Computed values

Compound & Symmetry & System & Method & Result & observed \\
\hline
Rh$_4$Ge$_3$Sb$_6$Se$_3$ & R$\bar{3}$, #148 & - & r2SCAN+rVV10 & mass density 7.36 g/cm^3; ΔE vs. competing phases 54 meV per atom; cohesive energy 4.21 eV/atom & - \\
SrSbO$_3$ & P2$_1$/c, #14 & - & HSE06 & calculated smallest valence-to-conduction band separation at the same k-point 2.87 eV & - \\
Mg$_4$Bi$_3$ & P$\bar{3}$m1, #164 & - & r2SCAN+rVV10 & average volume per atom 28.8 Å³ per atom & - \\
Zr$_2$Ge$_3$ & Pmmn, #59 & - & r2SCAN & average volume per atom 18.5 Å³ per atom & - \\
Ta$_4$Pd & I4/mmm, #139 & - & r2SCAN & E$_{form}$ -0.10 eV/atom & - \\
Zr$_3$Au$_2$N$_2$ & R$\bar{3}$m, #166 & (0001) slab, slab: large & r2SCAN & E$_{ads}$(F) from r2SCAN -0.29 eV & - \\
ZnAlSbTe & Pmn21 & (010) surface & r2SCAN+rVV10 & γ$_{surf}$ 0.40 J/m² & - \\
MoSiN$_3$H & R3m, #160 & - & r2SCAN+D4 & average volume per atom 9.6 Å³ per atom & - \\
Na$_3$TaP$_2$ & Ibam, #72 & - & r2SCAN+rVV10 & net magnetization 0.00 μB per atom & - \\
ordered CsSe$_{1.5}$S$_{0.5}$ & P2$_1$/c, #14 & - & r2SCAN+rVV10 & net magnetization 0.00 μB per atom & - \\
ZrCu$_4$Al & F$\bar{4}$3m, #216 & - & r2SCAN & calculated electronic band gap 0.00 eV & - \\
Ca$_3$Sc$_4$O$_9$ & C2/m, #12 & (203) slab & PBEsol & γ$_{surf}$ 1.25 J/m² & - \\
LaGa$_4$Ge$_2$ & C2, #5 & - & r2SCAN & net magnetization 0.00 μB per atom & - \\
ReB2-type tungsten diboride & P6$_3$/mmc, #194 & (10$\bar{1}$0) slab & r2SCAN & E$_{vac}$ − E$_F$ 4.35 eV & - \\
GeSbTe & Imm2 & - & r2SCAN+rVV10 & net magnetization 0.00 μB per atom & - \\
Y5Ge3C & P63/mcm & (10-11) surface & PBEsol & E$_{vac}$ − E$_F$ 2.88 eV & - \\
Y5Ir4Ge10 & P4/mbm & (201) surface & r2SCAN & γ$_{surf}$ 1.41 J/m² & - \\
Sc$_2$MgC & R$\bar{3}$m, #166 & - & r2SCAN & shear modulus 44 GPa; Young's modulus 108 GPa & - \\
ZnSnP$_2$ (zinc tin phosphide) & Cm, #8 & - & r2SCAN & shear modulus 43 GPa; Young's modulus 108 GPa & - \\
LuScSeS & R3m & - & r2SCAN & mass density 6.84 g/cm^3; ΔE vs. competing phases 17 meV per atom; cohesive energy 5.40 eV/atom; total density of states (TDOS) at E$_F$ 0.09 per eV per atom & - \\
Ba$_2$Pt$_3$Ag$_8$Cd$_6$ & R$\bar{3}$m, #166 & (01$\bar{1}$2) slab & r2SCAN & E$_{vac}$ − E$_F$ 3.72 eV & - \\
SrRuH8 & I-4m2 & - & r2SCAN & average volume per atom 9.2 Å³ per atom & - \\
CuIn$_2$Ga$_2$O$_7$ & P6$_3$/mmc, #194 & - & r2SCAN & E$_{form}$ -1.61 eV/atom & - \\
ordered Na$_{1.5}$Li$_{0.5}$O & P$\bar{1}$, #2 & - & LAK & mass density 2.29 g/cm^3; ΔE vs. competing phases 45 meV per atom & - \\
LaOBr (lanthanum oxybromide) & P4/nmm, #129 & - & r2SCAN+U, at the excited state's structure & depth of the Ce³⁺ 5d level below the conduction band minimum 0.31 eV & - \\
orthorhombic magnesium germanium nitride & - & - & r2SCAN+rVV10 & mass density 4.44 g/cm^3; ΔE vs. competing phases -258 meV per atom; cohesive energy 4.66 eV/atom & density 4.41 g/cm³ (X-ray density, X-ray powder diffraction) \\
CaNi$_4$Al & Cmmm, #65 & $\mathrm{H_{i}}$ & PBEsol & H binding energy (one added atom) 0.56 eV; partial atomic volume of a single added H atom 2.8 Å³; change in total magnetization of the cell upon insertion of one H atom 0.00 Bohr magnetons & - \\
Ti2GeO6 & Pbcn & - & r2SCAN & E$_{form}$ -2.80 eV/atom & - \\
Li$_{17}$In$_{21}$O$_{40}$ & P1, #1 & - & r2SCAN & mass density 5.96 g/cm^3; ΔE vs. competing phases 26 meV per atom; cohesive energy 4.36 eV/atom & - \\
RhCuZn$_2$Sb$_2$ & I$\bar{4}$2d, #122 & - & r2SCAN+rVV10 & calculated electronic band gap 0.00 eV & - \\
Li$_6$Ba$_2$MgO$_6$ & R$\bar{3}$, #148 & - & r2SCAN & E$_{form}$ -2.22 eV/atom & - \\
KCaReO$_5$ & Cmcm, #63 & - & r2SCAN & E$_{form}$ -2.33 eV/atom & - \\